At the r2SCAN+U+rVV10 level, LTO lanthanum cuprate shows a net spin moment of 0.00 Bohr magnetons per atom.

According to DFT (r2SCAN), Al7Ta16NbO48 [Fmmm] has a volumetric mass density of 8.37 g/cm3 and a cohesive energy of 7.13 eV/atom.

According to DFT (r2SCAN), the (10-11) face of GaAl2N3 [P3m1] (remark: may be polar) has a surface formation energy of 2.78 J/m^2.

At the r2SCAN+rVV10 level, Ru4Ir6Sb11Te9 [P1] shows a volumetric mass density of 9.93 g/cm3, a signed distance to the hull of all other phases (positive above) of 21 meV/atom, a cohesive energy of 4.61 eV/atom and a Fermi-level density of states of 0.09 per eV per atom.